Calculated properties

Compound, Space group, System, Theory, Remark, Result
"Be–S pair (neutral atoms, isolated)", -, lowest unrestricted SCF solution located, scalar-relativistic r2SCAN, -, S² expectation value at an internuclear distance of 1.3 Å 0.00; S² expectation value at an internuclear distance of 1.4 Å 0.00; S² expectation value at an internuclear distance of 1.5 Å 0.00
"bare tetragonal SrTiO3(001), TiO2-ended", -, surface O atom (bonded to 2 Ti and 4 Sr; 1.9 Å below the surface's top heavy atom; one of 8 alike), r2SCAN ΔSCF on r2SCAN+rVV10 geometries, "its lab check passed, but had no case like this; the real surface's full reconstruction is left out", O 1s photoelectron peak position on a vacuum-referenced binding-energy scale calibrated with one experimental line 534.76 eV; O 1s core-level shift with respect to the substrate line 0.61 eV; initial-state O 1s chemical shift referenced to the substrate signal 0.45 eV; final-state relaxation term in BE(O 1s) − BE(substrate O 1s) 0.16 eV
amorphous AlN network, -, "reaction Al-N + HF → Al-F + H-N of one molecule with one Al-N bond, one representative bond of length 1.99 Å between the attacked Al (bound to 4 N) and the departing N (bound to 4 Al, at 102°, 103° and 126° to the bond)", r2SCAN+rVV10, a learned potential made the glass; other bonds change too; the molecule falls apart with no barrier, ZPE(products) − ZPE(free reactant molecule) − ZPE(empty glass) 0.15 eV
L12 Al3Sc(111) / 4 atomic planes of hcp Ru(0001) / L12 Al3Sc(111) junction, -, "stack listed bottom to top, 3:13:3 surface unit cells, maximum strain 1.8%, twist between close-packed rows of successive crystals 16° then 16°, leads aligned", r2SCAN + Landauer transport, this method missed its lab check on sharp joins of pure metals; an idealized interface, "area-specific resistance 2.01 fΩ m²; mean electron reflection probability 52.3 %; area-normalised Landauer conductance, G/A 0.2600 ×10¹⁵ S/m²"
cyclo[C(CH(CH3)2)CHCHC(CH3)(O)CHCH]* on Ru(10-11), -, -, rev-vdW-DF2, -, q_Bader(ads) -0.90 e; change in work function due to adsorption of one adsorbate per 1.59 nm² -0.76 eV; harmonic ν_max of the adsorbate 3019 1/cm
α-quartz SiO2, P3221, "V_{O}, charge -1, spin 1/2, about C1 symmetry, nucleus: Si with 3 O at 1.66 to 1.70 Å and 1 Si at 2.43 Å, 2.43 Å from the atom with the most spin", DFT-HSE06, "a lower, rearranged state exists; the isotropic part lacks core polarization", smallest-magnitude principal value of the ²⁹Si hyperfine tensor -570 MHz; ²⁹Si A-tensor principal component of second-largest magnitude -583 MHz; ²⁹Si principal hyperfine coupling constant of largest magnitude -655 MHz
4H-SiC, -, "C_{i}-P_{C} pair, 4H phase, q = -1, C lattice site with 4 C–Si distances of 1.88–1.90 Å", DFT-r2SCAN, such values missed their lab check, "initial-state C 1s core-level shift ΔEB with respect to the perfect crystal for the atom at 1.4 Å from the defect centre -1.99 eV; initial-state C 1s core-level shift ΔEB with respect to the perfect crystal for the atom at 2.0 Å from the defect centre -1.17 eV; initial-state C 1s core-level binding-energy shift relative to the perfect crystal (single atom 2.6 Å from the defect center, lower value of the 2 inequivalent sites at that distance) -1.02 eV; C 1s BE(defective) − BE(pristine), initial state only, single atom, higher-valued of 2 kinds of site at 2.6 Å from the defect centre -0.94 eV; initial-state C 1s core-level shift ΔEB with respect to the perfect crystal for the atom at 3.5 Å from the defect centre -0.34 eV; initial-state C 1s core-level shift ΔEB with respect to the perfect crystal for the atom at 3.7 Å from the defect centre -0.71 eV"
diamond cubic Si, Fd-3m, "Ga migration by the vacancy mechanism, path: the lowest for long-range travel, on Si's site, paired with a vacancy of Si, charge -1", DD-r2SCAN, the same calculation in r2SCAN missed its lab check, "lowest principal value of the elastic dipole difference, saddle point minus orientation-averaged ground state (positive = expansive) -20.7 eV; middle principal value of the elastic dipole difference between the transition state and the orientational average of the ground state, positive for expansion -3.8 eV; highest principal value of the activation elastic dipole tensor (saddle point minus orientation-averaged ground state, positive for expansion) -1.7 eV"